Calculations on NbHTe2 [P63/mmc] with r2SCAN+rVV10 yield a magnetic moment of 0.0 Bohr magnetons per atom.